Calculated properties

clean GaAs(110) with its in-plane lattice constants changed by +3.0%, neutral Si atom on Ga's site, 1.44 nm² cell by r²SCAN+rVV10 (remark: this method missed its lab check; includes a rearrangement of the surface) → segregation energy from the sixth atomic layer to the third atomic layer (negative if favourable) -0.26 eV
clean (101̄0) face of AlN, neutral Y atom on Al's site, 1.23 nm² cell by rev-vdW-DF2//r²SCAN+rVV10 (remark: r2SCAN+rVV10 missed its lab check; includes a rearrangement of the surface) → segregation energy from the sixth atomic layer to the third atomic layer (negative if favourable) -0.48 eV